Compound	Space group	Theory	Magnetization M [Bohr magnetons per atom]
cubic FeTiBa₂O₆	Fm3̄m	DFT-PBEsol	0.20